First-principles data

MACE-MPA-0 (machine-learned potential) run on BaCaO6Ti2 (Pm) finished: enthalpy of formation = -3.2 eV/atom
PBEsol run on CrI6V, nanosheet finished: maximum site-projected spin moment = 2.981 μB
MACE-MPA-0+D3(BJ) (machine-learned potential) run on β-InSe (P63/mmc), biaxially strained by +1.5% in the (0001) plane finished: atomic volume = 31 Å3/atom
PBE run on NiSi (P63/mmc), started as wurtzite finished: crystal density = 4.648 g/cc, ⟨dNN⟩ = 2.252 angstrom, cell length a = 3.987 angstrom, unit-cell edge length c = 4.504 angstrom, min. NN distance for Ni = 2.252 angstrom; vs expt.: NiSi (orthorhombic, Pnma): density 5.92 g/cm³ (theoretical density)